First-principles data

Within band alignment in G0W0 (on r2SCAN's bands), the (100) surface of CsLiO [Cmce] is found to have a G0W0 ionization potential of the most stable surface of 3.10 eV and an EA (G0W0) of -1.35 eV. Within band alignment in G0W0 (on r2SCAN's bands), cubic CsY₃F₁₀(1 1 1) surface [Fm-3m, No. 225] is found to have a G0W0 ionization potential of the most stable surface of 11.27 eV and an EA (G0W0, most stable surface) of -0.13 eV. Within G0W0@r2SCAN, with the vacuum from r2SCAN, the (0 0 1) surface of orthorhombic BaGeO₃ (barium germanate) [P2₁2₁2₁, No. 19] is found to have a G0W0 ionization potential of the most stable surface of 7.37 eV and an EA (G0W0, most stable surface) of 0.91 eV. Within G0W0@r2SCAN, with the vacuum from r2SCAN, rhombohedral Y₃ScO₆(21-34) surface [R-3, No. 148] (remark: about 0.3 eV less on a face of like energy) is found to have a G0W0 ionization potential of the most stable surface of 6.81 eV and an EA (G0W0, most stable surface) of 0.00 eV. Within band alignment in G0W0 (on r2SCAN's bands), the (10-1) surface of Ba2NdAlO5 [P21] (remark: 4f levels left out) is found to have a G0W0 ionization potential of the most stable surface of 6.81 eV and an EA (G0W0) of 0.80 eV. Within band alignment in G0W0 (on r2SCAN's bands), the (10-1) surface of alpha-SrSiO3 [C2/c] is found to have a G0W0 ionization potential of the most stable surface of 9.19 eV and an EA (G0W0, most stable surface) of 1.31 eV. tetragonal BaCaY₂F₁₀(1 0 1) surface [I4/mmm, No. 139] was studied in band alignment in G0W0 (on r2SCAN's bands), where its G0W0 ionization potential of the most stable surface equals 10.90 eV and its EA (G0W0, most stable surface) equals 0.01 eV. trigonal Na₂SrO₂(0001) surface [P-3m1, No. 164] was studied in band alignment in G0W0 (on r2SCAN's bands), where its G0W0 ionization potential of the most stable surface equals 4.21 eV and its EA (G0W0) equals -1.03 eV.